Computed values

Calculations on O on N's site with added H near the interface of pseudomorphic Al0.25Ga0.75N on GaN(0001) (3.4 Å into the Al0.25Ga0.75N from interface 1, the Ga face, (0001), of GaN against Al0.25Ga0.75N) with DFT-HSE06 (remark: one site in one model; not checked against measurements) yield a binding energy (positive if bound) relative to interstitial H 5.0 Å into the Al0.25Ga0.75N (Fermi level at the CBM of GaN) of 0.59 eV.